DFT results

| compound | space group | method | γ (r2SCAN) [mJ/(mol K²)] |
|---|---|---|---|
| ScBe2P2 | P-3m1, no. 164 | r²SCAN with the coupling to phonons | 4.78 |
| delta-AuSn | P63/mmc | r²SCAN with the coupling to phonons | 2.36 |
| La3AlO | Pm-3m, no. 221 | r²SCAN with the coupling to phonons | 6.98 |
| Zr4N3S | P63/mmc, no. 194 | r²SCAN with the coupling to phonons | 9.01 |